Simulation summary

With r²SCAN with independent particles and HSE06's gap, we obtain for Rb4CO2(C2O4)2 [P2/m] (gap: HSE06, wavelength: 589, thickness: 500) an ε<sub>∞</sub> (IPA) of 2.40.